At the r²SCAN with semicore states level, an O atom (bonded to 3 In and 1 Ga at 2.00 to 2.30 Å) in amorphous 1:4:1 indium-gallium-zinc oxide (defect-free, quenched sample 8) (remark: such values missed their lab check; a learned potential made the glass) shows a ¹⁷O C_Q of 3.30 MHz. At the HISS level, interstitial H in amorphous Ga-Sn oxide (Ga:Sn = 1:1) (remark: a learned potential made the glass; not checked against measurements; in r2SCAN it would probably ionise first at some sites) shows a standard deviation over sites of the lowest single-hop migration barrier for H moving between metal atoms, charge state -1 of 0.69 eV. At the one-shot HSE06 on r²SCAN+rVV10 orbitals and geometries level, a free-standing (111) slab of monoclinic (P21/c) HfO2 with 3 cation layers (with 4 × (O replaced by 2 F) on each face per 49 Å² cell) (remark: not checked against measurements) shows a surface formation energy (mean of both faces, relative to the crystal and free HF and H2O at 0 K) of -0.7 J/m2, an E_form referenced to monoclinic P21/c bulk and free molecular HF and H2O at 0 K of -348.7 meV per cation, a substitution energy per O replaced with 2 F, relative to the clean slab, with HF as reactant and H2O as by-product (negative if exothermic) of -1.535 eV and an ionisation potential shift relative to the clean slab (measured from the bulk valence band maximum, averaged over the two faces) of 2.66 eV. At the DFT (PBEsol) level, Cu at the Rh(111)/β-Si3N4(0001) coincidence interface (one solute atom per 1.56 nm², matched at 25:3 surface cells, rotated by 30°, Si3N4 strained by 2% and 2%) (remark: the same calculation in r2SCAN missed its lab check; an idealized interface, with no sites tried inside the Si3N4; the fracture surfaces are metastable; includes a transfer of charge that parted faces wouldn't have) shows a change in Griffith work of interfacial separation per solute atom (Rice-Wang, negative if embrittling), solute on the Si3N4 fracture surface of 0.72 eV. According to r²SCAN+rVV10, Sr-Sn co-doped h-BN-like GaN (12.5% Sr, 12.5% Sn of cation sites), constrained to be planar (stress-free, one quasi-random Ga36Sr6Sn6N48 cell) has an average AIM (Bader) charge of Ga of 1.65 e, an average AIM (Bader) charge of Sn of 2.09 e, an average AIM (Bader) charge of Sr of 1.43 e and an average AIM (Bader) charge of N of -1.68 e. According to r2SCAN meta-GGA, an O atom (bonded to 3 Zn; 3.54 Å from the defect) at an O vacancy holding one H (charge +1; as H on metal; the missing O was bonded to 1 Ga and 2 Zn; nearest metals Ga at 1.8 Å, Zn at 1.9 Å, Zn at 2.4 Å, Zn at 3.3 Å and Zn at 3.4 Å) in a-Ga-Zn-O (cation ratio Ga:Zn = 1:2) (remark: not checked against measurements; a learned potential made the glass; without the cell's charged background, about 0.2 eV higher per unit of positive charge; with the core hole its sign may differ) has an initial-state O 1s binding energy relative to the average for oxygen in the defect-free film of -0.63 eV and an initial-state ΔBE(O 1s) vs. the same atom without the defect of 0.04 eV. According to TASK, an O vacancy near the interface of Al2O3 on Al0.25Ga0.75N(0001) (3.1 Å into the amorphous Al2O3 from interface 1, the Ga face, (0001), of Al0.25Ga0.75N against Al2O3, at a site bonded to 3 Al) (remark: one site in one model; shallow levels aren't counted; a lower structure may be missing) has a most stable defect charge state with the Fermi energy at the valence-band maximum of Al0.25Ga0.75N of 2 e and a stable charge state for the Fermi level at the Al0.25Ga0.75N conduction band minimum of 0.00 e. At the DFT-LDA level, polar Pca2₁ Hf0.5Zr0.5O2 containing Ba on 3.12% of cation sites together with compensating O-site vacancies on 1.56% of O sites ((001) film at -2% biaxial strain, one quasi-random Zr16Hf15BaO63 cell, lowest unconstrained path found for polarization reversal in 32 formula units) (remark: not checked against measurements) shows a switching barrier E_b of 30.7 meV per formula unit. At the RPBE on r²SCAN geometries level, interstitial Fe in N5 Ta4 (No. 87) (remark: not checked against measurements) shows a solution energy of Fe relative to bulk Fe of 2.21 eV. At the r²SCAN+rVV10//rev-vdW-DF2 level, the AlHBr* → AlBr* + H* step on Al-terminated D0₂₃-ZrAl3(110) (remark: the same calculation in rev-vdW-DF2 missed its lab check) shows a reaction barrier measured from the adsorbed reactant of 0.31 eV. According to r²SCAN with semicore states, an O atom (bonded to 3 Ga at 1.80 to 1.93 Å) in a-In-Ga-O (cation ratio In:Ga = 1:5) (defect-free, quenched sample 7) (remark: such values missed their lab check; a learned potential made the glass) has a ¹⁷O C_Q of 5.61 MHz. At the RPBE//rev-vdW-DF2 level, the reaction Ir(acac)3* → Ir(acac)2* + acac* on Ir(211) precovered with 5.5 NH per nm² (1.82 nm² cell, acac: acetylacetonate) (remark: the layer rearranges into a higher form than its reference, and a lower one may exist; the search may have missed a lower arrangement of the layer; DFT didn't follow the whole path; the reactant is unbound in this method, so this means little) shows a reaction barrier measured from the adsorbed reactant of 1.99 eV. At the HISS level, Ca on Y's site in cubic Y2O3 (Ia-3) (on the Y site with 6 O neighbours at a mean 2.28 Å, net spin 2 μB at charge +1 and 1 μB at charge 0) (remark: the same atoms are lower as another defect; the host also self-traps holes; such values missed their lab check) shows a vertical photoionization energy for hole emission from charge state +1 of 2.36 eV. At the r2SCAN meta-GGA level, an In atom (bonded to 6 O; 2.75 Å from the defect) at interstitial H (charge -1; as a hydroxyl; nearest metals In at 2.5 Å, In at 2.7 Å, In at 2.8 Å, In at 3.2 Å and In at 3.3 Å) in amorphous In-Ga-Zn oxide (In:Ga:Zn = 4:1:1) (remark: such values missed their lab check, which had only other elements; a learned potential made the glass; metals trap two of the electrons, and in HSE06 such forms are almost never as stable as charge +1; includes a lasting rearrangement of the glass) shows a nuclear quadrupole interaction constant C_Q(¹¹⁵In) of 215 MHz and an EFG tensor asymmetry of 0.57. At the PBE0-D3(BJ)/SMD//B3LYP-D4 with no outer waters and a literature proton hydration energy level, the aqueous equilibrium [Ce(C2H4NO2)2(H2O)5]⁺ ⇌ [Ce(C2H4NO2)2(OH)(H2O)3] + H2O + H⁺ (ligand, in any protonation state: glycinate) (remark: the same calculation in ωB97M-V/SMD missed its lab check; the method's mean absolute error on like measurements is 4.1 log units) shows a pKa (25 °C) of 12.0. According to HSE06 on r²SCAN geometries, a Zn atom (bonded to 4 O; 3.48 Å from the defect) at an O vacancy holding one H (charge -1; as H on metal; the missing O was bonded to 2 In and 2 Zn; nearest metals Zn at 1.9 Å, In at 2.1 Å, Zn at 2.7 Å, In at 3.0 Å and Ga at 3.2 Å) in amorphous 1:1:2 indium-gallium-zinc oxide (remark: such values missed their lab check; a learned potential made the glass; metals trap two of the electrons, and in HSE06 such forms are almost never as stable as charge +1) has a ⁶⁷Zn quadrupole coupling constant (C_Q) of -25.0 MHz.